According to MACE-MPA-0 (machine-learned potential), CoAlSi (F-43m) has an aggregate compressional wave velocity V_P of 6.614 km s⁻¹, a polycrystalline transverse sound velocity of 3.242 km s⁻¹ and a θ_D^el of 450.9 K.
At the DFT-HSE06 level, B4P3Sb (Amm2) shows a calculated lowest direct band-gap energy E_dir of 1.243 eV.
At the DFT (LDA) level, Pd5Ag4 (I4/mmm, #139) shows a calculated VBM–CBM gap of 0.00 eV.
According to HSE12s, MgHfPtZn (F-43m, #216) (+1.5% biaxial strain in the (001) plane, other dimensions held) has a lowest optical phonon frequency at Γ (imaginary shown as negative) of 81.95 cm^-1.
According to DFT-PBEsol, PdLiIn2 (Fm-3m) has a ΔH_f of -0.49 eV per atom.
At the LAK level, SnHg2Cd2S5 (Imm2, #44) (remark: doubtful: it includes the strain energy of another functional's geometry) shows a ΔH_f of -0.41 eV per atom.
At the DD-r²SCANH level, CsLiCdTeSe (C2221, #20) shows a calculated VBM–CBM gap of 3.22 eV.
According to DFT-HSE06, MgAg2SbS4 (I-42m, #121) has a ΔH_f of -0.44 eV per atom.
At the DFT-HSE06 level, BaSrCaFeSe6 (F-43m, #216) shows a ΔH_f of -1.07 eV per atom.
At the DFT-HSE06 level, Cu3O (P-31m, #162) (at 6 GPa) (remark: doubtful) shows a calculated lowest direct band-gap energy E_dir of 0.856 eV.
According to SevenNet-0 (machine-learned potential), B6N5As (Pmm2, #25) has a θ_D^el of 1060 K.
At the DFT-PBEsol level, CsRbAuP (Ama2, #40) (remark: doubtful) shows a relative permittivity ε_r (electronic contribution, averaged over directions) of 7.173 and an orientationally averaged refractive index in the long-wavelength limit of 2.678.
At the DFT-HSE06 level, Ti2Ge (I4/mmm) shows an average volume per atom of 15.7 Å³/atom.
At the DFT-PBEsol level, LaCo2GeP (I4mm) shows a magnetic moment of 0.24 μ_B/atom.
According to DFT-r2SCAN, Rb2MgICl3 (Immm, #71) has an average volume per atom of 34.0 Å³/atom.
At the DFT (LDA) level, BiSb3P4Te4 (P1) shows a lowest optical phonon frequency at Γ (imaginary shown as negative) of 23.75 cm^-1.